First-principles data

| Formula | Symmetry | Case | Theory | Remark | Result |
|---|---|---|---|---|---|
| Ga3PNSb | Cm | - | MACE-MPA-0 (machine-learned potential) | - | lowest optical phonon at the zone centre (negative if imaginary) 68.28 cm⁻¹ |
| AlGe₂TaO₆ | Fm3̄m, No. 225 | at 6 GPa | DFT-LDA | - | calculated smallest direct gap 1.982 eV |
| Ga6AlSb7 | R3m | +2.4% uniaxial strain along [0001] | GGA-PBE | - | mean transverse strain -0.406 % |
| NbRuC | P6̄2m, No. 189 | - | PET-MAD-S 1.6 (machine-learned potential) | - | lowest optical phonon at the zone centre (negative if imaginary) -28.75 cm⁻¹ |
| WSiC2 | R3m | - | GGA-PBE | doubtful: it includes the strain energy of another functional's geometry | energy of formation 0.28 eV/atom |
| Fe4O3F5 | Amm2 | -0.75% uniaxial strain along [010] | GGA-PBE | - | calculated band gap 0.00 eV |
| ScInAl2N4 | I-4 | - | GGA-PBEsol | - | lowest optical phonon at the zone centre (negative if imaginary) 185.1 cm⁻¹; mean electronic relative permittivity 6.009; long-wavelength refractive index (mean over directions) 2.451; birefringence (extraordinary less ordinary index) -0.054 |
| lutetium scandate | P3m1, No. 156 | - | LAK | - | energy of formation -3.77 eV/atom |
| K₃BiNb₂O₉ | P4mm, No. 99 | +1.2% biaxial strain in the (001) plane | GGA-PBE | - | lattice constant a 4.150 Å; lattice constant c 12.31 Å; density 5.139 g/cm³; mean distance to the nearest neighbour 2.198 Å; shortest distance from Nb to its first shell of neighbours 1.938 Å; longest distance from Nb to its first shell of neighbours 2.075 Å |
| ordered PtNi₃Ge₀.₅Si₃.₅ | Pm, No. 6 | at 10 GPa | r²SCAN | - | density of states within about 0.4 eV of the Fermi level 0.257 states/eV per atom |
| Mo4FeCoB4 | P4/m | -2% biaxial strain in the (110) plane | revPBE | - | density of states within about 0.2 eV of the Fermi level 0.549 states/eV per atom; spin polarisation near the Fermi level -12.16 %; largest spin moment on one atom 1.837 μB |
| RuNi₂Si₆ | Immm, No. 71 | - | PET-OMat-S (machine-learned potential) | without LO-TO splitting | top optical phonon 375 cm-1 |